Calculated properties

crystal, space group, system, theory, result
O6 Sc3 Y1, R3, "neutral vacant Sc site (site 3 of 3), 40-atom cell", PBEsol, total magnetic moment per cell 3 μ_B; maximum site-projected spin moment 0.479 μ_B
Hf1 N2 Ti1, P4/mmm, -, PBEsol, mean atomic volume 10.4 Å^3/atom